DFT results

Q: What does r²SCAN+rVV10 give for Mg₃Al₂Se₆ [R3]?
A: The crystallographic density Dx is 3.48 g cm⁻³, the E_hull (compound itself excluded from the hull) is 49 meV per atom and the atomisation energy per atom is 3.87 eV per atom.

Task: estimate the HSE06 result for CaGeN [P4/nmm].
Answer: crystallographic density Dx 4.43 g cm⁻³ and E_hull (compound itself excluded from the hull) 53 meV per atom

Q: What does r²SCAN give for Y₂ReC₂ [Pnma]?
A: The crystallographic density Dx is 7.75 g cm⁻³, the E_hull (compound itself excluded from the hull) is -52 meV per atom, the atomisation energy per atom is 6.75 eV per atom and the DOS at the Fermi level is 0.38 per eV per atom.

Task: estimate the r²SCAN result for parascandolaite (KMgF₃).
Answer: crystallographic density Dx 3.17 g cm⁻³, E_hull (compound itself excluded from the hull) -24 meV per atom and atomisation energy per atom 4.62 eV per atom
Experiment gives it a density of 3.15 g/cm³ (perovskite).

Q: What does r²SCAN give for Tc₃Al₂Si₄ [C2]?
A: The crystallographic density Dx is 6.44 g cm⁻³, the E_hull (compound itself excluded from the hull) is 81 meV per atom, the atomisation energy per atom is 5.50 eV per atom and the DOS at the Fermi level is 0.35 per eV per atom.

Task: estimate the revTPSS result for fcc Ca [Fm3̄m].
Answer: crystallographic density Dx 1.59 g cm⁻³ and DOS at the Fermi level 1.38 per eV per atom
When it is measured, the density is 1.55 g/cm³ (fc cubic, 293 K).

Task: estimate the r²SCAN result for Gd2BiO2 [I4/mmm].
Answer: crystallographic density Dx 8.85 g cm⁻³, E_hull (compound itself excluded from the hull) -93 meV per atom, atomisation energy per atom 6.06 eV per atom and DOS at the Fermi level 0.13 per eV per atom

Task: estimate the r²SCAN result for NbW₂MoB₄ [Amm2].
Answer: crystallographic density Dx 11.78 g cm⁻³, E_hull (compound itself excluded from the hull) 6 meV per atom, atomisation energy per atom 7.12 eV per atom and DOS at the Fermi level 0.34 per eV per atom

Task: estimate the r²SCAN result for ZnBeSi₂N₄ [Pc].
Answer: crystallographic density Dx 4.16 g cm⁻³, E_hull (compound itself excluded from the hull) 30 meV per atom and atomisation energy per atom 5.36 eV per atom

Q: What does r²SCAN give for Bi [P6/mmm]?
A: The crystallographic density Dx is 10.47 g cm⁻³, the atomisation energy per atom is 2.16 eV per atom and the DOS at the Fermi level is 0.557 per eV per atom.
In experiments on Bi (R-3m), the density is 9747 kg/m³ (293 K) and the cohesive energy is 2.17 eV per atom (heat of sublimation).

Task: estimate the r²SCAN result for ZrZn₁₁ [I4₁/amd].
Answer: crystallographic density Dx 7.64 g cm⁻³, E_hull (compound itself excluded from the hull) 45 meV per atom, atomisation energy per atom 1.94 eV per atom and DOS at the Fermi level 0.23 per eV per atom

Task: estimate the r²SCAN result for TiSn2O6 [P42/mnm].
Answer: crystallographic density Dx 6.09 g cm⁻³, E_hull (compound itself excluded from the hull) 33 meV per atom and atomisation energy per atom 5.43 eV per atom

Task: estimate the r²SCAN result for Mg₂PdAg [P4/mmm].
Answer: crystallographic density Dx 6.48 g cm⁻³, E_hull (compound itself excluded from the hull) 0 meV per atom, atomisation energy per atom 3.07 eV per atom and DOS at the Fermi level 0.32 per eV per atom

Q: What does r²SCAN+rVV10 give for Pb₉TiO₁₁ [P4] (non-spin-polarized)?
A: The crystallographic density Dx is 9.13 g cm⁻³ and the atomisation energy per atom is 4.64 eV per atom.

Q: What does r²SCAN give for Rh₄Zn₃Sb [I4/mmm]?
A: The crystallographic density Dx is 10.73 g cm⁻³, the E_hull (compound itself excluded from the hull) is -2 meV per atom, the atomisation energy per atom is 4.10 eV per atom and the DOS at the Fermi level is 0.18 per eV per atom.

Task: estimate the r²SCAN+rVV10 result for KAgSn [I4/mmm].
Answer: crystallographic density Dx 4.87 g cm⁻³, E_hull (compound itself excluded from the hull) 57 meV per atom, atomisation energy per atom 2.72 eV per atom and DOS at the Fermi level 0.18 per eV per atom

Q: What does r²SCAN give for TlPaO₃ [Pm3̄m]?
A: The crystallographic density Dx is 9.56 g cm⁻³, the E_hull (compound itself excluded from the hull) is -45 meV per atom and the atomisation energy per atom is 6.32 eV per atom.

Task: estimate the r²SCAN+rVV10 result for Sc₄Mg₃ [I4/mmm].
Answer: crystallographic density Dx 2.53 g cm⁻³, E_hull (compound itself excluded from the hull) -3 meV per atom, atomisation energy per atom 3.22 eV per atom and DOS at the Fermi level 0.53 per eV per atom

Q: What does HSE06 give for Tb3CuGeSe7 [P63]?
A: The crystallographic density Dx is 6.90 g cm⁻³ and the E_hull (compound itself excluded from the hull) is -4 meV per atom.
In the lab, it shows a density of 6.985 g/cm³ (hexagonal, calculated from X-ray cell).

Task: estimate the r²SCAN result for BaIn₂F₈ [C2/m].
Answer: crystallographic density Dx 6.07 g cm⁻³, E_hull (compound itself excluded from the hull) -5 meV per atom and atomisation energy per atom 4.48 eV per atom

Task: estimate the r²SCAN+rVV10 result for CoSbS [Pca2₁] (non-spin-polarized).
Answer: crystallographic density Dx 7.17 g cm⁻³ and atomisation energy per atom 4.00 eV per atom
In experiments on CoSbS (willyamite, Pca21), the density is 7.02 g/cm³.

Q: What does r²SCAN+rVV10 give for MgHf(BO₃)₂ [R3̄]?
A: The crystallographic density Dx is 5.48 g cm⁻³, the E_hull (compound itself excluded from the hull) is 6 meV per atom and the atomisation energy per atom is 6.93 eV per atom.

Q: What does r²SCAN+rVV10 give for Y₅TeSe₄ [C2/m]?
A: The crystallographic density Dx is 5.98 g cm⁻³, the E_hull (compound itself excluded from the hull) is 33 meV per atom, the atomisation energy per atom is 5.43 eV per atom and the DOS at the Fermi level is 0.48 per eV per atom.

Q: What does r²SCAN+rVV10 give for LiScBr4 [P2/m]?
A: The crystallographic density Dx is 3.88 g cm⁻³, the E_hull (compound itself excluded from the hull) is 12 meV per atom and the atomisation energy per atom is 3.83 eV per atom.